Computed values

Task: estimate the rev-vdW-DF2 result for Pd substituting for one Rh atom in the first layer of the Rh(100) surface.
Answer: Δz of Pd from the topmost clean-surface atoms (positive outward) 0.12 angstrom, Pd off-centering distance 0.12 angstrom, nearest Pd–Rh separation 2.73 angstrom, AIM atomic charge q_Pd -0.11 e and largest atomic displacement in the host lattice 0.04 angstrom